Calculated properties

Crystal; Space group; Case; Functional; Result
intermetallic BaCoZnAl; R3m; -; DFT-PBEsol; volume 22.1 Å³ per atom
InAl4BAs6; Cm; -; r2SCAN+rVV10; "hole mass (harmonic mean over directions) 0.209 m_e; median energy of the optical transitions 4.605 eV"
Sc8AsPBi6; Immm; -0.5% (100) biaxial strain; SevenNet-l3i5 (machine-learned potential); volume 25.5 Å³ per atom
ordered W0.25Mo0.75; P2/m; ε_[001] = +1.5%, uniaxial; DFT-r2SCAN; volume 15.9 Å³ per atom
Fe2CoPd; P-6m2; -; MACE-MPA-0 (machine-learned potential); lowest optical phonon at the zone centre (negative if imaginary) 67.79 cm⁻¹
intermetallic Nb2TaMo6; C2/m; ε_[100] = -3%, uniaxial; DFT-PBEsol; calculated band gap 0.00 eV
TiVS2Se2; P-3m1; on the lattice of HfVS2Se2; rVV10+SOC; "density of states within about 0.2 eV of the Fermi level 0.495 states/eV per atom; largest spin moment on one atom 1.166 μB; largest orbital moment on one atom, in size 0.015 μB"
intermetallic CuRuAl12; R-3; -; DFT-r2SCAN; "density 3.845 g/cm³; mean distance to the nearest neighbour 2.716 Å; lattice constant a 7.276 Å; lattice constant c 13.80 Å; mean distance from the Ru site to its 12 nearest neighbours 2.725 Å"
MgB2GeN4; I-42m; -; DFT-PBEsol; "lowest optical phonon at the zone centre (negative if imaginary) 312.4 cm⁻¹; mean electronic relative permittivity 5.376; long-wavelength refractive index (mean over directions) 2.318; birefringence (extraordinary less ordinary index) 0.098"
Pt3Ag5; Cmmm; -; DFT-r2SCAN; "lattice constant a 7.963 Å; lattice constant b 8.276 Å; lattice constant c 3.979 Å; density 14.24 g/cm³; mean distance to the nearest neighbour 2.800 Å; shortest distance from Pt to its first shell of neighbours 2.764 Å"
Ba2UCrO6 (barium uranium chromium oxide); P4/mmm; ordered P4/mmm structure with 33% unlike-atom pairs; PBEsol+SOC; "largest spin moment on one atom 2.712 μB; largest orbital moment on one atom, in size 0.885 μB; energy relative to the Fm-3m order 82.08 meV/atom"
CuBSSe; Cc; -; mBJ; "onset of strong absorption (10 per μm) 3.045 eV; reflectance at 589 nm 25.15 %; refractive index at 589 nm 3.012; extinction coefficient at 589 nm 0.001; refractive index at 193 nm 2.733; extinction coefficient at 193 nm 1.288"